Computed values

Calculations on a free-standing (011) slab of polar orthorhombic (Pca21) HfO<sub>2</sub> with 8 cation layers (polar axis c, with 5 H2O taken up on each face per 37 Å² cell) with r²SCAN+rVV10 (remark: not checked against measurements; some molecules are loosely bound and turn easily; sensitive to the arrangement of H) yield a vacuum level (VL) offset of the +P face with respect to the −P face of -2.49 eV.
Calculations on a free-standing (011) film of 8 cation layers cut from polar orthorhombic (Pca21) ZrO2 (polar axis c, with 1 × (O replaced by N on the positive face and H⁺ added on the negative face) per 38 Å² cell) with r²SCAN+rVV10 (remark: not checked against measurements; sensitive to the arrangement of H) yield a vacuum level (VL) offset of the +P face with respect to the −P face of 0.21 eV.
With r²SCAN+rVV10, we obtain for a free-standing (101) slab of polar orthorhombic (Pca21) Hf<sub>0.5</sub>Zr<sub>0.5</sub>O<sub>2</sub> with 12 cation layers (polar axis c, Hf and Zr in alternate planes, with 3 H2O taken up on each face and 1 × (H⁺ taken off on the positive face and H⁺ added on the negative face) per 37 Å² cell) (remark: not checked against measurements; some molecules are loosely bound and turn easily; sensitive to the arrangement of H) a vacuum level (VL) offset of the +P face with respect to the −P face of -0.18 eV and a shift in bulk-based ionization potential from the bare-slab value (averaged over both surfaces) of -0.96 eV.